Crystal	Case	Method	Remark	Effective correlation energy U [eV]
O interstitial in an amorphous Ga-Zn mixed oxide (Ga:Zn = 1:5 by moles of metal)	site that at defect charge 0 hosts a peroxo group, with three O–Zn bonds of 2.03, 2.04 and 2.06 Å from one O and two of 1.93 and 2.10 Å from the other	HISS	a learned potential made the glass; not checked against measurements, and a related check on crystals missed; a single hole may be bound too weakly; one site in one model	-0.71
oxygen interstitial in low-density a-InGaZnO4 with a density of 4.75 g cm⁻³	at a site where it rests at charge 0 as a peroxide ion, with O bonded to Ga at 1.90 Å, In at 2.28 Å, and O bonded to Zn at 2.15 Å, In at 2.25 Å, In at 2.26 Å	DD-PBE0	a learned potential made the glass; not checked against measurements, and a related check on crystals missed; a single hole may be bound too weakly; one site in one model; includes a lasting rearrangement of the glass	-0.85